Calculated properties

BaLaNO(100) slab in Pca2₁, 3.7 Å slab by optB88-vdW -> calculated Eg^dir 1.124 eV
SrMg₂F₆ in P-31m by LDA -> calculated Eg^dir 6.925 eV
NaLiZnSe₂ in C2/m by AM05 -> calculated Eg^dir 1.884 eV
Li2PtBr6 in P-31m by r²SCAN+rVV10 -> calculated Eg^dir 2.060 eV